Computed values

Sc4VFe3O12 (P-1) by HSE06 (remark: doubtful: it includes the strain energy of another functional's geometry) => energy of mixing from ScVO3 and ScFeO3 in the Pnma structure 30.40 meV/atom